Simulation summary

r2SCAN with HSE06 band edges predicts that the point defect B<sub>Ga</sub> in GaP has a sole stable charge state of 0.00 e.
r²SCAN gives a Zn atom (bonded to 4 O at 1.88 to 2.37 Å) in amorphous InGaZnO4 of low density (5.24 g/cm³) (defect-free, quenched sample 7) (remark: such values missed their lab check; a learned potential made the glass) a zinc-67 quadrupolar coupling C_Q of 49.7 MHz and a quadrupolar asymmetry of 0.12.
GGA-PBEsol gives the band of the bend of OH bonded to Hf and Si (mixed with the wag of NH2 bonded to Hf and N; 2 modes per cell) at the reacting site after the step O-HfCl3* + N2H4 → O-HfCl2(NHNH2)* + HCl (earlier: HfCl4 binds at O-H and loses Cl as HCl) on hydroxylated (101) face of α-cristobalite SiO<sub>2</sub> with 4.9 OH nm⁻² present as single silanols (1.6 nm² cell) (remark: not checked against measurements; the product may have lower forms) an IR intensity per cell from the dynamic dipole normal to the surface of 330 km/mol.
HSE06 on r2SCAN geometries predicts that slip by 1/2[1-10] on the (111) plane in AlSb (F-43m, no. 216) (in the shuffle set, under 2% tensile biaxial strain in the plane) (remark: not checked against measurements) has an unstable stacking energy, atoms relaxed laterally as well as along the fault normal of 986 mJ/m².
HSE06-D3(BJ)//r2SCAN+rVV10 predicts that the reaction BuSH → SBu* + H* (by S-H scission, opening one of the surface's Si-Ge bonds; BuSH = butanethiol) on H/Si<sub>0.5</sub>Ge<sub>0.5</sub>(100)-(2×1) (two H per dimer, one on each atom) (1.22 nm² cell) (remark: r2SCAN+rVV10 missed its lab check on barriers; a higher saddle may lie on the way; one random arrangement of the alloy; the saddle covers only part of the step) has an activation barrier relative to the adsorbed state of 1.15 eV and a transition-state level, with the zero of energy at the separated reactants of 0.66 eV.
HSE06-D3(BJ)//r2SCAN+rVV10 gives the reaction MoF6 → MoF5* + F* (with one of the surface's O pulled off it and onto the Mo in the product's settled form) on amorphous HfO<sub>2</sub> with 6.7 OH/nm² (1.19 nm² cell) (remark: r2SCAN+rVV10 missed its lab check on barriers; a higher saddle may lie on the way; includes a rearrangement of the surface; one patch of a glass that a learned potential made; other bonds change too) an activation barrier relative to the adsorbed state of 0.40 eV.
r2SCAN+rVV10//rev-vdW-DF2 gives the reaction SiCl2SiCl3* → SiCl3* + SiCl2* on Si-terminated NbSi2(10-12) (remark: not checked against measurements) a ΔE<sub>r</sub> (each adsorbed species calculated separately) of -0.32 eV.
harmonic transition-state theory on r2SCAN+rVV10//rev-vdW-DF2 predicts that the reaction Al(CH3CH(CH2)CH3)(EtCp)* → Al(EtCp)* + CH3CH(CH2)CH3* on Al/Co-terminated CoAl(110) (remark: the same calculation in rev-vdW-DF2 missed its lab check on barriers; the slab's lower magnetic state isn't used) has a log10 of the reverse rate coefficient in s⁻¹ per surface site at 300 °C, for unit coverages of the reacting species of 5.1.
scalar-relativistic PBE0 gives an isolated pair of neutral Ti and Ta atoms (lowest electronic state found, relative to the separate atoms) (remark: not checked against measurements; lacks spin-orbit coupling, which matters here) an E<sub>int</sub> at R = 1.6 Å of 2.591 eV, an E<sub>int</sub> at R = 1.8 Å of -1.261 eV and an E<sub>int</sub> at R = 2 Å of -1.980 eV.
r2SCAN on r2SCAN+rVV10 geometries gives a Si atom (in C4H12N2Si; bonded to 2 N, and to 2 Ru of the surface) of reacted SiH2(NMe2)2 (split into C4H13N2Si (on Ru) and H (on Ru)) on Ru(0001) (clean surface) (coverage 0.99 per nm²) (remark: other products may be lower) a ground-state q<sub>Bader</sub>(Si) of 2.14 e, a Bader charge of Si with the core hole (hole charge included) of 1.35 e and a change in adsorbate Bader electron population from the ground state to the core-hole state (overestimates electron transfer) of 1.51.
PBEsol (partly with r2SCAN force constants) + T-matrix and Boltzmann transport gives the point defect Fe<sub>Ga</sub> in GaN (neutral, 5 unpaired electrons, 1e20 defects/cm³) (remark: the same calculation in r2SCAN missed its lab check; leaves out scattering by the defect's spin or reorientation) a κ<sub>lat</sub> perpendicular to c at 300 K of 200 W m-1 K-1 and a κ<sub>L</sub> ∥ c at 300 K of 198 W m-1 K-1.
RPBE//rev-vdW-DF2 gives H<sub>2</sub> on CH/Ir(111) at a precoverage of 7.8 CH/nm² (1.03 nm² cell) (remark: the same calculation in rev-vdW-DF2 missed its lab check on clean surfaces) a binding energy to the surface (negative if bound) of -0.08 eV and an E<sub>ads</sub> − E<sub>ads</sub>(clean surface), positive if weaker of -0.10 eV.
rev-vdW-DF2 predicts that Mo(N(CH3)2)4 adsorbed on Mo(110) precovered with 3.4 N(CH3)2 per nm² (1.75 nm² cell) (remark: this method missed its lab check on clean surfaces) has a binding energy to the surface (negative if bound) of -0.87 eV.
binary-encounter-Bethe (BEB) theory on Hartree-Fock orbitals with an ωB97M-V threshold gives gaseous As(OH) (name: hydroxoarsenic) (remark: not checked against measurements) an electron collisional ionisation rate coefficient in a Maxwellian plasma with kT_e = 2 eV of 3.2e-16 m³/s, an electron collisional ionisation rate coefficient in a Maxwellian plasma with kT_e = 3 eV of 2e-15 m³/s, an electron collisional ionisation rate coefficient in a Maxwellian plasma with kT_e = 5 eV of 1e-14 m³/s and an electron collisional ionisation rate coefficient in a Maxwellian plasma with kT_e = 10 eV of 4.5e-14 m³/s.
transition-state theory on HSE06-D3(BJ)//r2SCAN+rVV10 gives the reaction MoCl5 → MoCl4* + Cl* at a full inhibitor layer of benzotriazole (bound by benzotriazole + OH* → C6H4N3* + H2O; 3.6 per nm²), less one molecule per cell, on amorphous Al<sub>2</sub>O<sub>3</sub> with 7.2 OH/nm² (1.11 nm² cell, gas at 10 Pa) (remark: not checked against measurements; a product has no bond to the surface, and might desorb; an unconfirmed saddle; one patch of a glass that a learned potential made; other bonds change too; the slab has a lower form; with estimated vibrations) a log10 of the backward rate constant (s⁻¹) at 400 °C of 0.7.
RPBE-D3//r2SCAN+rVV10 gives XeF<sub>2</sub> on a-Si<sub>3</sub>N<sub>4</sub> with 4.3 NH<sub>2</sub> and 4.3 NH per nm² (coverage 0.86 per nm², intact) (remark: not checked against measurements; one small patch, and a learned potential made the glass; the surface is metastable, as it has a lower form; at best metastable, as a reacted form is lower in r2SCAN+rVV10) a ΔE<sub>ads</sub> (negative means binding) of -0.44 eV.
GGA-PBEsol gives layered hexagonal AlN alloyed with Ca and Ta (25% and 12.5% of the cation sublattice, respectively), flat layers imposed (stress-free, one quasi-random Al30Ca12Ta6N48 cell) (remark: not checked against measurements) a cell length a of 3.544 angstrom and a c-axis lattice parameter of 4.327 angstrom.
r²SCAN gives a Zr atom (bonded to 8 O at 2.07 to 2.50 Å; 4.0 Å from the defect's centre; 3.1 Å into the monoclinic ZrO2(010) from the electrode's outer plane) at C on O's site (0.8 Å outside the electrode's outer plane) in a stack of monoclinic ZrO2(010) between TiN(001) electrodes with 5.5 more O per nm² (remark: one small model of the interface; includes a wider rearrangement of the stack; atoms move off their sites) a q<sub>Bader</sub>(Zr) in the ground state of 2.69 e and an electron gain Δn at the core-hole site (bands within ~1 eV of E<sub>F</sub>) of 0.57.
r2SCAN+rVV10 gives the reaction [C2H3O2]* + Ru(tmm)(CO)3 → [C2H3O2]Ru(tmm)(CO)2* + CO (Ru(tmm)(CO)3 = tricarbonyl(trimethylenemethane)ruthenium) at a full inhibitor layer of acetic acid (bound by AcOH + OH* → C2H3O2* + H2O; 5.7 per nm²), less one molecule per cell, on native oxide of Co metal (wurtzite CoO(0001) model, 5.7 bridging OH groups per nm²) (1.40 nm² cell) (remark: not checked against measurements) an energy of the adsorbed products relative to the separated reactants of 0.88 eV and a reaction energy from the separated reactants to the separated products of 1.67 eV.
r²SCAN predicts that Ge (Fd-3m) with P on 0.463% of the Ge sites (2.0×10²⁰ cm⁻³) (periodic array of neutral dopants, at the undoped r2SCAN lattice, no spin-orbit coupling, conduction band edge taken at L) (remark: not checked against measurements) has a ΔE<sub>V</sub> on doping (host-core aligned) of -0.021 eV, a remaining spectral weight at the top of the valence band of 99 %, a proportion of the VBM wavefunction residing on P of 0.3 %, a CBM shift upon doping, with host-core alignment of -0.037 eV, a remaining spectral weight at the bottom of the conduction band of 98 % and a projection of the CBM state onto P of 1.1 %.
HSE predicts that V_N defect in the interface region of Si<sub>3</sub>N<sub>4</sub> on Si(001) (2.3 Å into the amorphous Si3N4 from interface 2, at a site bonded to 3 Si) (remark: one site in one model) has a spin-only total magnetic moment of the supercell, charge state -1 of 0.00 Bohr magnetons and a shortest Si-Si distance across the vacancy in charge state -1 of 2.46 angstrom.
r2SCAN with half a core hole gives an O atom (neighbours Ga at 1.88 Å (which has 4 O), Ga at 1.91 Å (4 O), Zn at 2.00 Å (5 O), In at 2.30 Å (5 O)) in a-InGaZnO (In:Ga:Zn = 1:3:2) (defect-free, quenched sample 3, 1 eV broadening, energy scale calibrated to ZnO's measured peak) (remark: such values missed their lab check; a learned potential made the glass) an O K-edge absorption onset at a cross section of 0.25 Mb of 532.81 eV, an O K-edge XAS centroid (528–548 eV) of 539.22 eV, an O K-edge XAS peak position (1st of 2 peaks) of 534.8 eV and a position of the 2nd of 2 oxygen K-edge absorption peaks of 538.2 eV.
r²SCAN gives the point defect Y<sub>i</sub> in Si (net spin 0 μB at charge +3 and 1 μB at charge +2) (remark: this method missed its lab check) a (+3/+2) CTL above the VBM of 0.00 eV and a (+3/+2) CTL below the CBM of 0.77 eV.
transition-state theory on ωB97M-V//r2SCAN+rVV10 predicts that the reaction O-H* + HfCl4 → O-HfCl3* + HCl at a full inhibitor layer of acetic acid (bound by AcOH + OH* → C2H3O2* + H2O; 3.9 per nm²), less one molecule per cell, on amorphous Ta2O5 with 4.7 OH per nm² (1.27 nm² cell, gas at 10 Pa) (remark: not checked against measurements; one patch of a glass that a learned potential made; the slab has a lower form; with estimated vibrations) has an Arrhenius activation energy E<sub>a</sub> with the adsorbed state as initial state, T = 250 °C of 0.64 eV, a common logarithm of the forward reaction rate coefficient (per second, from the adsorbed state) at 250 °C of 7.0 and a log10 of the reactive uptake coefficient at 250 °C of 0.0.